DFT results

zinc-blende InP [F-43m], In on P's site, charge 0, spin 1, about C3v symmetry, nucleus: In with 4 In at 2.65 to 2.79 Å, part of the defect and with the most spin; DFT-HSE06 (remark: the isotropic part lacks core polarization); principal ¹¹⁵In hyperfine value (smallest in size) -105 MHz; principal ¹¹⁵In hyperfine value (middle in size) -105 MHz; principal ¹¹⁵In hyperfine value (largest in size) -322 MHz